Computed values

* CoRh (10-10) surface in R-3m, 5.3 Å thick film: DFT-LDA net spin moment 1.11 Bohr magnetons per atom
* L10-ordered GaMn (110) surface, 9.4 Å thick film: GGA-PBEsol net spin moment 1.31 Bohr magnetons per atom
* CoAgAl2 in P4mm: GGA-PBEsol net spin moment 0.19 Bohr magnetons per atom
* NbCr5C6 in Pmmm: DFT-LDA (remark: doubtful) net spin moment 0.34 Bohr magnetons per atom